crystal  system  method  remark  result
amorphous In-Zn oxide (In:Zn = 1:2)  O atom (bonded to 4 Zn; to 3 Zn without the defect; 3.60 Å from the defect) at interstitial H (charge +1; as a hydroxyl; nearest metals Zn at 2.5 Å, Zn at 2.5 Å, In at 2.7 Å, In at 2.9 Å and Zn at 3.1 Å)  LAK on r2SCAN geometries  such values missed their lab check; a learned potential made the glass; includes a lasting rearrangement of the glass  C_Q (e²qQ/h) of ¹⁷O -2.38 MHz
a-InGaZnO₄ at a low density of 5.53 g/cm³  O atom (bonded to 2 In, 1 Ga and 1 Zn; 3.45 Å from the defect) at interstitial H (charge +1; as a hydroxyl; nearest metals In at 2.7 Å, In at 2.7 Å, Ga at 2.9 Å, In at 3.6 Å and Ga at 4.0 Å)  LAK on r2SCAN geometries  such values missed their lab check; a learned potential made the glass  C_Q (e²qQ/h) of ¹⁷O -3.06 MHz
amorphous In-Zn oxide (In:Zn = 2:1)  O atom (bonded to 4 In; 3.62 Å from the defect) at interstitial H (charge -1; as a hydroxyl; nearest metals Zn at 2.6 Å, In at 2.7 Å, In at 2.8 Å, Zn at 2.9 Å and In at 3.1 Å)  HSE06 on r2SCAN geometries  such values missed their lab check; a learned potential made the glass; it may ionize in a larger cell; metals trap two of the electrons, and in HSE06 such forms are almost never as stable as charge +1  C_Q (e²qQ/h) of ¹⁷O -1.74 MHz
amorphous InGaZnO_x (In/Ga/Zn molar ratio 1/1/2)  O atom (bonded to 2 In, 1 Ga and 1 Zn at 1.91 to 2.32 Å), undefected host, quenched structure no. 1  DFT (r2SCAN)  such values missed their lab check; a learned potential made the glass  C_Q (e²qQ/h) of ¹⁷O -1.92 MHz; ηQ 0.66